First-principles data

BaAu3In3 (Pmmn); optB88-vdW; DOS near E<sub>F</sub> (about ±0.4 eV) 0.406 states/eV per atom
V2Ni3 (Cmcm); HSEsol; DOS near E<sub>F</sub> (about ±0.2 eV) 0.328 states/eV per atom; spin polarisation of the electronic states near the Fermi level 20.34 %; highest spin moment of any atom 0.927 μB
Y5Si3 (P63/mcm), K substituting for Y (15-fold site), 1 in 20; LDA (remark: doubtful: it includes the strain energy of another functional's geometry); substitutional energy 2.59 eV
Nb<sub>3</sub>S<sub>4</sub> (P6<sub>3</sub>/m, no. 176), C<sub>S</sub> (4-fold site), 12.5% C-doped; GGA-PBEsol; DOS near E<sub>F</sub> (about ±0.4 eV) 0.448 states/eV per atom
Sc<sub>2</sub>Ir<sub>6</sub>B (Fm-3m, no. 225); HSE; DOS near E<sub>F</sub> (about ±0.4 eV) 0.332 states/eV per atom; isotropic shear modulus μ (Hill approximation) 160.0 GPa; Hill Young's modulus E<sub>H</sub> 402.8 GPa; C11 469.7 GPa; C12 182.7 GPa; C44 172.0 GPa
Sn<sub>4</sub>PtS<sub>10</sub> (C2/m, no. 12), sheet, 1L nanosheet; r²SCAN+D3(BJ); calculated minimum vertical band gap 1.884 eV
LaHCl2 (R3m), sheet, 1 layer; mTASK; E<sub>vac</sub> − E<sub>VBM</sub> 8.30 eV
LaZn<sub>2</sub>In (Pmma, no. 51); GAM; DOS near E<sub>F</sub> (about ±0.2 eV) 0.489 states/eV per atom
ZrPdSn (P6<sub>3</sub>/mmc, no. 194), neutral V<sub>Sn</sub>, supercell of 36 atoms; GGA-PBEsol; DOS near E<sub>F</sub> (about ±0.4 eV) 0.528 states/eV per atom
Ga<sub>3</sub>Al<sub>3</sub>P<sub>5</sub>Sb (Cm, no. 8), Mg<sub>Al</sub> (site 1 of 3), 1 of 9 replaced; HSE; substitutional energy 0.87 eV
Pd<sub>5</sub>AgZn<sub>4</sub> (P4/mmm, no. 123); GGA-PBEsol (remark: without LO-TO splitting); highest Γ-point phonon frequency 221 cm^-1
GeSiC<sub>2</sub> (R3m, no. 160), neutral V<sub>Ge</sub>, supercell of 28 atoms; rev-vdW-DF2 (remark: doubtful: the moment doesn't fit the electron count, so bands are partly filled on this k-mesh); net spin magnetization integrated over the cell 1.776 μB; highest spin moment of any atom 0.174 μB
Ti<sub>3</sub>Zn<sub>3</sub>N (Fd-3m, no. 227); SevenNet-l3i5 (machine-learned potential); E<sub>form</sub> -0.76 eV/atom
HAlSO<sub>5</sub> (C2/c, no. 15), neutral V<sub>Al</sub>, supercell of 32 atoms; BLYP; calculated largest eigenvalue gap in the neighborhood of the Fermi level 5.734 eV; calculated highest occupied to lowest unoccupied eigenvalue gap 0.000 eV
Y<sub>4</sub>SnTe<sub>4</sub> (C2/m, no. 12); r²SCAN; E<sub>form</sub> -1.54 eV/atom
PtZn<sub>3</sub> (I4/mmm, no. 139); LDA; DOS near E<sub>F</sub> (about ±0.4 eV) 0.225 states/eV per atom
Mg<sub>2</sub>Cd<sub>3</sub>S<sub>4</sub>Se (R3m, no. 160), Mn<sub>Cd</sub> (site 3 of 3), 16.7% Mn-doped; PBEsol+SOC; net spin magnetization integrated over the cell 4.999 μB; highest spin moment of any atom 4.332 μB; largest absolute orbital contribution to an atom's magnetic moment 0.002 μB
La<sub>2</sub>Y<sub>3</sub> (0001) surface (R-3m, no. 166), thickness t = 14.5 Å; HSE; WF 3.44 eV
G-phase MnAl<sub>12</sub>, Re<sub>Mn</sub>, 1 of 4 replaced; vdW-DF2; substitutional energy -0.46 eV
La<sub>4</sub>Br<sub>5</sub>Cl (010) surface (C2/m, no. 12), thickness t = 8.0 Å; r²SCAN; WF 2.52 eV
Ca<sub>2</sub>Au<sub>3</sub>Bi (P6/mmm, no. 191); r²SCAN (remark: doubtful); DOS near E<sub>F</sub> (about ±0.4 eV) 0.335 states/eV per atom
rhombohedral Po (0001) surface, thickness t = 12.6 Å; r²SCAN (remark: doubtful); surface energy 0.47 J/m^2
CsAlSe<sub>2</sub> (110) surface (Ama2, no. 40), thickness t = 11.0 Å; HSE (remark: doubtful: the cells may differ in a second way, such as a distortion that only some of them made, so their differences needn't come from the stated change); electron affinity χ 2.50 eV
TaV2SnS8 (P2/m), Al substituting for V (site 2 of 2), 1 in 4; HSE06+D3(BJ) (remark: doubtful: it includes the strain energy of another functional's geometry); substitutional energy 0.87 eV